Simulation summary

According to DD-r2SCANH, LuBiO₄ (C2/c, #15) has a calculated direct gap E_g,dir of 2.422 eV.
At the PBEsol level, Cu₄S₃O (I4̄2m, #121) shows an average DOS within approximately ±0.2 eV of the Fermi level of 0.412 states/eV per atom.